compound & symmetry & case & method & Seebeck coefficient S at T = 300 K and doping concentration 1e+18 cm⁻³ [uV/K] & Seebeck coefficient S at T = 300 K and doping concentration 1e+19 cm⁻³ [uV/K] & Seebeck coefficient S at T = 300 K and doping concentration 1e+20 cm⁻³ [uV/K] & Seebeck coefficient S at T = 300 K and doping concentration 1e+21 cm⁻³ [uV/K] \\
\hline
AlGaP$_2$ & R3m, no. 160 & holes in the valence band & HSE06 + spin-orbit coupling & 534 & 341 & 170 & 52 \\